Compound, Space group, Case, Theory, Remark, Magnetic moment per atom [μB per atom]
NiGaS2BrCl, -, sheet, DFT (PBEsol), -, 0.01
VTiO4, "Cmmm, no. 65", -, r2SCAN meta-GGA, -, 0.17
Co2Si, Pnma, "(100) surface, 7.2 Å film", DFT (PBEsol), -, 0.47
FeCoB2 (100), "Pmn21, no. 31", 4.5 Å film, DFT (PBE), -, 0.38
RhCo, "R-3m, no. 166", -, DFT (PBE), -, 1.15
Co3Se4, -, "slab cut parallel to the (001) plane, about 11 Å thick", r2SCAN meta-GGA, doubtful, 0.42
FeBr3, R-3, -, DFT-LDA, -, 1.20
alpha-TiCl3, -, -, HSE06 hybrid DFT, -, 0.25
ZnAlCrS4, "Imma, no. 74", -, DFT (PBEsol), -, 0.43
CoFe, Imma, "(010) surface, 5.9 Å film", DFT (PBEsol), -, 2.23
PtCu2Al2, -, "(001) film, about 13 Å thick ({110} on the underlying tetragonal axes), with Co for the outermost Cu", PBE+rVV10L, -, 0.12
Fe3Co2, -, "slab cut parallel to the (0001) plane, about 8 Å thick ({111} on the underlying cubic axes), with Ni for the outermost Co", r2SCAN meta-GGA, -, 2.26
Na4IrO4, I4/m, "(001) surface, 4.8 Å film", DFT (PBE), doubtful, 0.33
CoAg (11-20), "R-3m, no. 166", 8.1 Å film, WC, -, 0.88
CoCu3 (11-20), "R-3m, no. 166", 6.2 Å film, DFT (PBEsol), -, 0.42
Fe5Ni2 (100), "C2/m, no. 12", 8.2 Å film, r2SCAN meta-GGA, -, 2.20